At the PET-OMat-S (machine-learned potential) level, Cr2Mn4Al3 (space group P-3m1) shows a C44 of 77.50 GPa, an isotropic Poisson ratio (VRH) of 0.251, a speed of sound (longitudinal, polycrystalline) of 6.525 km/s, a speed of sound (shear waves, polycrystal) of 3.761 km/s and a Debye temperature from elastic constants of 543.3 K.

According to PET-OMAD-S (machine-learned potential), AlAs5In6Sb2 (space group #160) has a C44 of 21.08 GPa, an isotropic Poisson ratio (VRH) of 0.297, a Vickers hardness predicted by an empirical model of 3.532 GPa, a speed of sound (longitudinal, polycrystalline) of 3.869 km/s, a speed of sound (shear waves, polycrystal) of 2.078 km/s and a Debye temperature from elastic constants of 224.3 K.